Computed values

When tantalum(III) nitride (TaN) (#186) is calculated with r²SCAN, the unit-cell edge length a is 3.138 Å, the c lattice constant is 6.096 Å, the crystallographic density D$_x$ is 12.45 g/cc and the ⟨d$_{NN}$⟩ is 1.967 Å. Experimentally, TaN (phase not stated) has a density of 13800 kg/m³.
When molybdenum (Mo) is calculated with GGA-PBEsol, the unit-cell edge length a is 3.132 Å, the crystallographic density D$_x$ is 10.38 g/cc, the ⟨d$_{NN}$⟩ is 2.712 Å and the shortest Mo nearest-neighbor distance is 2.712 Å. Experimentally, it has a = 3.147 Å (bcc, high-purity compact metal) and a density of 10.2 g/cm³ (cubic).
When O$_6$SrTiY$_2$ (#155) (at 4 GPa) is calculated with GGA-PBEsol, the unit-cell edge length a is 5.772 Å, the c lattice constant is 14.55 Å, the crystallographic density D$_x$ is 4.857 g/cc, the ⟨d$_{NN}$⟩ is 2.014 Å, the d$_{min}$(Y–first shell) is 2.119 Å and the d$_{max}$ from Y to its first coordination shell is 2.345 Å.
We ran PBE+D3(BJ) on NbSe$_4$W (#187) (+2.4% biaxial strain in the (0001) plane) and found that its unit-cell edge length a is 3.425 Å, its c lattice constant is 12.54 Å, its crystallographic density D$_x$ is 7.725 g/cc, its ⟨d$_{NN}$⟩ is 2.578 Å, its d$_{min}$(Se–first shell) is 2.563 Å and its d$_{max}$ from Se to its first coordination shell is 2.593 Å.
We ran r²SCAN on SrInVO4 (I4mm) (at 7.5 GPa) (remark: doubtful: the cells may be in different spin or electronic states, so their differences needn't come from the stated change) and found that its unit-cell edge length a is 3.715 Å, its c lattice constant is 12.35 Å, its crystallographic density D$_x$ is 6.183 g/cc, its ⟨d$_{NN}$⟩ is 2.029 Å, its d$_{min}$(In–first shell) is 2.173 Å and its d$_{max}$ from In to its first coordination shell is 2.656 Å.
We ran r²SCAN on MgZnGe2O6 (R3) (at 6 GPa) and found that its unit-cell edge length a is 4.919 Å, its c lattice constant is 13.63 Å, its crystallographic density D$_x$ is 5.773 g/cc, its ⟨d$_{NN}$⟩ is 1.882 Å and its mean distance d$_{avg}$ of the 6 nearest atoms from the Ge site is 1.895 Å.
When Pt$_2$SnZn (#216) (at 16 GPa) is calculated with GGA-PBEsol, the unit-cell edge length a is 6.220 Å, the crystallographic density D$_x$ is 15.85 g/cc, the ⟨d$_{NN}$⟩ is 2.693 Å, the d$_{min}$(Sn–first shell) is 2.693 Å, the d$_{max}$ from Sn to its first coordination shell is 2.693 Å and the ΔV/V is -7.733 %.
When TaNbO5 (P2/m) (+0.75% biaxial strain in the (001) plane) is calculated with GGA-PBEsol, the unit-cell edge length a is 6.846 Å, the b is 3.884 Å, the c lattice constant is 7.655 Å, the crystallographic density D$_x$ is 6.049 g/cc, the ⟨d$_{NN}$⟩ is 1.930 Å and the d$_{min}$(O–first shell) is 1.876 Å.